crystal	case	method	remark	vacancy exchange barrier with a neighboring W vacancy [eV]	vacancy-mechanism activation energy referenced to W self-diffusion, ΔEm − Eb with Eb positive for attraction [eV]
titanium in place of an tungsten atom in amorphous W64B20N16	mean across local environments, one per site	r2SCAN	not checked against measurements; a learned potential made the glass; some hops end in hardly any well; sites were chosen for an easy hop of the host's atom	0.45	-0.77